F3 Mo1 O3 Tl3 in R3
functional: r2SCAN shifted to the HSE06 gap
direct-transition absorption onset at α = 1 × 10⁴ cm⁻¹: 4.20 eV
calculated blueshift of the absorption onset from the bandgap: 0.12 eV
direct-transition absorption onset at α = 10 × 10⁴ cm⁻¹: 4.27 eV
direct-transition absorption coefficient α(589 nm): 0.00 per μm
ideal PCE at 0.5 μm absorber thickness (direct transitions only): 0.0 %

Cl6 Pu1 Rb2 in P63mc
functional: r2SCAN+rVV10 shifted to the HSE06 gap
direct-transition absorption onset at α = 1 × 10⁴ cm⁻¹: 2.88 eV
calculated blueshift of the absorption onset from the bandgap: 0.10 eV
direct-transition absorption onset at α = 10 × 10⁴ cm⁻¹: 4.96 eV
direct-transition absorption coefficient α(589 nm): 0.00 per μm
ideal PCE at 0.5 μm absorber thickness (direct transitions only): 4.8 %

C7H9FO3 in P212121
functional: r2SCAN+rVV10 shifted to the HSE06 gap
direct-transition absorption onset at α = 1 × 10⁴ cm⁻¹: 4.78 eV
calculated blueshift of the absorption onset from the bandgap: 0.16 eV
direct-transition absorption onset at α = 10 × 10⁴ cm⁻¹: 4.84 eV
direct-transition absorption coefficient α(589 nm): 0.00 per μm
ideal PCE at 0.5 μm absorber thickness (direct transitions only): 0.0 %

FrK5I6 in C2/m
functional: r2SCAN shifted to the HSE06 gap with spin–orbit coupling
direct-transition absorption onset at α = 1 × 10⁴ cm⁻¹: 4.64 eV
calculated blueshift of the absorption onset from the bandgap: 0.10 eV
direct-transition absorption onset at α = 10 × 10⁴ cm⁻¹: 5.54 eV
direct-transition absorption coefficient α(589 nm): 0.00 per μm
ideal PCE at 0.5 μm absorber thickness (direct transitions only): 0.0 %

F1 Fe1 O4 Se1 in P-1
functional: r2SCAN+U shifted to the HSE06 gap
direct-transition absorption onset at α = 1 × 10⁴ cm⁻¹: 4.09 eV
calculated blueshift of the absorption onset from the bandgap: 0.08 eV
direct-transition absorption onset at α = 10 × 10⁴ cm⁻¹: 4.27 eV
direct-transition absorption coefficient α(589 nm): 0.00 per μm
ideal PCE at 0.5 μm absorber thickness (direct transitions only): 0.0 %

Ca2 Na3 O6 Pa1 in C2/m
functional: r2SCAN shifted to the HSE06 gap
direct-transition absorption onset at α = 1 × 10⁴ cm⁻¹: 5.53 eV
calculated blueshift of the absorption onset from the bandgap: 0.09 eV
direct-transition absorption onset at α = 10 × 10⁴ cm⁻¹: 6.49 eV
direct-transition absorption coefficient α(589 nm): 0.00 per μm
ideal PCE at 0.5 μm absorber thickness (direct transitions only): 0.0 %

CaBPO5 (calcium borophosphate) in P3121
functional: r2SCAN shifted to the HSE06 gap
direct-transition absorption onset at α = 1 × 10⁴ cm⁻¹: 8.33 eV
calculated blueshift of the absorption onset from the bandgap: 0.95 eV
direct-transition absorption onset at α = 10 × 10⁴ cm⁻¹: 9.10 eV
direct-transition absorption coefficient α(589 nm): 0.00 per μm
ideal PCE at 0.5 μm absorber thickness (direct transitions only): 0.0 %

Ag2 O10 U1 W2 in Pnma
functional: r2SCAN shifted to the HSE06 gap
direct-transition absorption onset at α = 1 × 10⁴ cm⁻¹: 2.81 eV
calculated blueshift of the absorption onset from the bandgap: 0.09 eV
direct-transition absorption onset at α = 10 × 10⁴ cm⁻¹: 3.60 eV
direct-transition absorption coefficient α(589 nm): 0.00 per μm
ideal PCE at 0.5 μm absorber thickness (direct transitions only): 6.5 %

LiClO4·3H2O in P63mc
functional: r2SCAN+rVV10 shifted to the HSE06 gap
direct-transition absorption onset at α = 1 × 10⁴ cm⁻¹: 8.07 eV
calculated blueshift of the absorption onset from the bandgap: 0.32 eV
direct-transition absorption onset at α = 10 × 10⁴ cm⁻¹: 9.33 eV
direct-transition absorption coefficient α(589 nm): 0.00 per μm
ideal PCE at 0.5 μm absorber thickness (direct transitions only): 0.0 %

Bi3 Fe3 O12 Sr1 Ti1 in R3
functional: r2SCAN+U shifted to the HSE06 gap
direct-transition absorption onset at α = 1 × 10⁴ cm⁻¹: 3.58 eV
calculated blueshift of the absorption onset from the bandgap: 0.08 eV
direct-transition absorption onset at α = 10 × 10⁴ cm⁻¹: 3.77 eV
direct-transition absorption coefficient α(589 nm): 0.00 per μm
ideal PCE at 0.5 μm absorber thickness (direct transitions only): 0.9 %

K1 N3 Si2 in Cmc21
functional: r2SCAN shifted to the HSE06 gap
direct-transition absorption onset at α = 1 × 10⁴ cm⁻¹: 5.61 eV
calculated blueshift of the absorption onset from the bandgap: 0.55 eV
direct-transition absorption onset at α = 10 × 10⁴ cm⁻¹: 6.04 eV
direct-transition absorption coefficient α(589 nm): 0.00 per μm
ideal PCE at 0.5 μm absorber thickness (direct transitions only): 0.0 %

Hf1 Mn1 O6 Y2 in P21/c
functional: r2SCAN+U shifted to the HSE06 gap
direct-transition absorption onset at α = 1 × 10⁴ cm⁻¹: 4.65 eV
calculated blueshift of the absorption onset from the bandgap: 0.02 eV
direct-transition absorption onset at α = 10 × 10⁴ cm⁻¹: 5.83 eV
direct-transition absorption coefficient α(589 nm): 0.00 per μm
ideal PCE at 0.5 μm absorber thickness (direct transitions only): 0.0 %

C6H15Cl2N in P-1
functional: r2SCAN+rVV10 shifted to the HSE06 gap
direct-transition absorption onset at α = 1 × 10⁴ cm⁻¹: 6.17 eV
calculated blueshift of the absorption onset from the bandgap: 0.09 eV
direct-transition absorption onset at α = 10 × 10⁴ cm⁻¹: 7.61 eV
direct-transition absorption coefficient α(589 nm): 0.00 per μm
ideal PCE at 0.5 μm absorber thickness (direct transitions only): 0.0 %

Ce1 O5 Si1 Sr1 in C2/c
functional: r2SCAN shifted to the HSE06 gap
direct-transition absorption onset at α = 1 × 10⁴ cm⁻¹: 4.42 eV
calculated blueshift of the absorption onset from the bandgap: 0.24 eV
direct-transition absorption onset at α = 10 × 10⁴ cm⁻¹: 4.64 eV
direct-transition absorption coefficient α(589 nm): 0.00 per μm
ideal PCE at 0.5 μm absorber thickness (direct transitions only): 0.0 %

Ba3 Na1 O20 Si6 Sm3 in Ama2
functional: r2SCAN shifted to the HSE06 gap
remark: 4f levels left out
direct-transition absorption onset at α = 1 × 10⁴ cm⁻¹: 6.86 eV
calculated blueshift of the absorption onset from the bandgap: 0.50 eV
direct-transition absorption onset at α = 10 × 10⁴ cm⁻¹: 7.61 eV
direct-transition absorption coefficient α(589 nm): 0.00 per μm
ideal PCE at 0.5 μm absorber thickness (direct transitions only): 0.0 %

Rb2In2B2P4O16(OH)2 in P-1
functional: r2SCAN shifted to the HSE06 gap
direct-transition absorption onset at α = 1 × 10⁴ cm⁻¹: 6.92 eV
calculated blueshift of the absorption onset from the bandgap: 0.65 eV
direct-transition absorption onset at α = 10 × 10⁴ cm⁻¹: 7.62 eV
direct-transition absorption coefficient α(589 nm): 0.00 per μm
ideal PCE at 0.5 μm absorber thickness (direct transitions only): 0.0 %

Hg2(H4TeO6)(H6TeO6)·2H2O in P-1
functional: r2SCAN+rVV10 shifted to the HSE06 gap
direct-transition absorption onset at α = 1 × 10⁴ cm⁻¹: 4.33 eV
calculated blueshift of the absorption onset from the bandgap: 0.05 eV
direct-transition absorption onset at α = 10 × 10⁴ cm⁻¹: 4.53 eV
direct-transition absorption coefficient α(589 nm): 0.00 per μm
ideal PCE at 0.5 μm absorber thickness (direct transitions only): 0.0 %

At1 H1 Li1 in C2/m
functional: r2SCAN+rVV10 shifted to the HSE06 gap
direct-transition absorption onset at α = 1 × 10⁴ cm⁻¹: 4.97 eV
calculated blueshift of the absorption onset from the bandgap: 0.02 eV
direct-transition absorption onset at α = 10 × 10⁴ cm⁻¹: 5.08 eV
direct-transition absorption coefficient α(589 nm): 0.00 per μm
ideal PCE at 0.5 μm absorber thickness (direct transitions only): 0.0 %

F6 K1 Rb1 Zr1 in P-31c
functional: r2SCAN shifted to the HSE06 gap
direct-transition absorption onset at α = 1 × 10⁴ cm⁻¹: 9.23 eV
calculated blueshift of the absorption onset from the bandgap: 0.18 eV
direct-transition absorption onset at α = 10 × 10⁴ cm⁻¹: 9.52 eV
direct-transition absorption coefficient α(589 nm): 0.00 per μm
ideal PCE at 0.5 μm absorber thickness (direct transitions only): 0.0 %

TlAgCuBr3 in P21/m
functional: r2SCAN+rVV10 shifted to the HSE06 gap
direct-transition absorption onset at α = 1 × 10⁴ cm⁻¹: 3.49 eV
calculated blueshift of the absorption onset from the bandgap: 0.31 eV
direct-transition absorption onset at α = 10 × 10⁴ cm⁻¹: 4.11 eV
direct-transition absorption coefficient α(589 nm): 0.00 per μm
ideal PCE at 0.5 μm absorber thickness (direct transitions only): 1.5 %

β-Y2NCl3
functional: r2SCAN shifted to the HSE06 gap
direct-transition absorption onset at α = 1 × 10⁴ cm⁻¹: 3.79 eV
calculated blueshift of the absorption onset from the bandgap: 0.69 eV
direct-transition absorption onset at α = 10 × 10⁴ cm⁻¹: 4.56 eV
direct-transition absorption coefficient α(589 nm): 0.00 per μm
ideal PCE at 0.5 μm absorber thickness (direct transitions only): 0.2 %

Cd1 Cl8 Y2 in C2/m
functional: r2SCAN+rVV10 shifted to the HSE06 gap
direct-transition absorption onset at α = 1 × 10⁴ cm⁻¹: 5.24 eV
calculated blueshift of the absorption onset from the bandgap: 0.20 eV
direct-transition absorption onset at α = 10 × 10⁴ cm⁻¹: 5.93 eV
direct-transition absorption coefficient α(589 nm): 0.00 per μm
ideal PCE at 0.5 μm absorber thickness (direct transitions only): 0.0 %

Mo1 Nd2 O12 Te3 in Pnma
functional: r2SCAN+rVV10 shifted to the HSE06 gap
remark: 4f levels left out
direct-transition absorption onset at α = 1 × 10⁴ cm⁻¹: 4.49 eV
calculated blueshift of the absorption onset from the bandgap: 0.31 eV
direct-transition absorption onset at α = 10 × 10⁴ cm⁻¹: 4.73 eV
direct-transition absorption coefficient α(589 nm): 0.00 per μm
ideal PCE at 0.5 μm absorber thickness (direct transitions only): 0.0 %

B1 O4 Sr1 Y1 in P21/m
functional: r2SCAN shifted to the HSE06 gap
direct-transition absorption onset at α = 1 × 10⁴ cm⁻¹: 6.34 eV
calculated blueshift of the absorption onset from the bandgap: 0.21 eV
direct-transition absorption onset at α = 10 × 10⁴ cm⁻¹: 7.35 eV
direct-transition absorption coefficient α(589 nm): 0.00 per μm
ideal PCE at 0.5 μm absorber thickness (direct transitions only): 0.0 %

Ag1 Cs2 H6 Rh1 in P-3m1
functional: r2SCAN shifted to the HSE06 gap
direct-transition absorption onset at α = 1 × 10⁴ cm⁻¹: 3.84 eV
calculated blueshift of the absorption onset from the bandgap: 0.12 eV
direct-transition absorption onset at α = 10 × 10⁴ cm⁻¹: 3.88 eV
direct-transition absorption coefficient α(589 nm): 0.00 per μm
ideal PCE at 0.5 μm absorber thickness (direct transitions only): 0.2 %

F6 Li1 Sr1 V1 in P312
functional: r2SCAN+U shifted to the HSE06 gap
direct-transition absorption onset at α = 1 × 10⁴ cm⁻¹: 7.36 eV
calculated blueshift of the absorption onset from the bandgap: 3.66 eV
direct-transition absorption onset at α = 10 × 10⁴ cm⁻¹: 7.68 eV
direct-transition absorption coefficient α(589 nm): 0.00 per μm
ideal PCE at 0.5 μm absorber thickness (direct transitions only): 0.0 %

In2 Np1 O6 in P42/mnm
functional: r2SCAN shifted to the HSE06 gap
direct-transition absorption onset at α = 1 × 10⁴ cm⁻¹: 3.79 eV
calculated blueshift of the absorption onset from the bandgap: 0.42 eV
direct-transition absorption onset at α = 10 × 10⁴ cm⁻¹: 4.28 eV
direct-transition absorption coefficient α(589 nm): 0.00 per μm
ideal PCE at 0.5 μm absorber thickness (direct transitions only): 0.4 %

Ca1 F5 Rh1 in C2/c
functional: r2SCAN shifted to the HSE06 gap
direct-transition absorption onset at α = 1 × 10⁴ cm⁻¹: 3.87 eV
calculated blueshift of the absorption onset from the bandgap: 0.75 eV
direct-transition absorption onset at α = 10 × 10⁴ cm⁻¹: 3.96 eV
direct-transition absorption coefficient α(589 nm): 0.00 per μm
ideal PCE at 0.5 μm absorber thickness (direct transitions only): 0.3 %

C4 Ca1 Co3 O12 in P1
functional: r2SCAN+U shifted to the HSE06 gap
direct-transition absorption onset at α = 1 × 10⁴ cm⁻¹: 4.83 eV
calculated blueshift of the absorption onset from the bandgap: 0.06 eV
direct-transition absorption onset at α = 10 × 10⁴ cm⁻¹: 5.99 eV
direct-transition absorption coefficient α(589 nm): 0.00 per μm
ideal PCE at 0.5 μm absorber thickness (direct transitions only): 0.0 %

Ga1 Nb1 O12 P2 S1 in Cc
functional: r2SCAN shifted to the HSE06 gap
direct-transition absorption onset at α = 1 × 10⁴ cm⁻¹: 4.46 eV
calculated blueshift of the absorption onset from the bandgap: 0.07 eV
direct-transition absorption onset at α = 10 × 10⁴ cm⁻¹: 4.73 eV
direct-transition absorption coefficient α(589 nm): 0.00 per μm
ideal PCE at 0.5 μm absorber thickness (direct transitions only): 0.0 %

GaSiF5 in Immm
functional: r2SCAN shifted to the HSE06 gap
direct-transition absorption onset at α = 1 × 10⁴ cm⁻¹: 4.94 eV
calculated blueshift of the absorption onset from the bandgap: 0.03 eV
direct-transition absorption onset at α = 10 × 10⁴ cm⁻¹: 4.94 eV
direct-transition absorption coefficient α(589 nm): 0.00 per μm
ideal PCE at 0.5 μm absorber thickness (direct transitions only): 0.0 %

CaPd(BO3)2 in R-3
functional: r2SCAN shifted to the HSE06 gap
direct-transition absorption onset at α = 1 × 10⁴ cm⁻¹: 3.55 eV
calculated blueshift of the absorption onset from the bandgap: 0.12 eV
direct-transition absorption onset at α = 10 × 10⁴ cm⁻¹: 3.61 eV
direct-transition absorption coefficient α(589 nm): 0.00 per μm
ideal PCE at 0.5 μm absorber thickness (direct transitions only): 1.0 %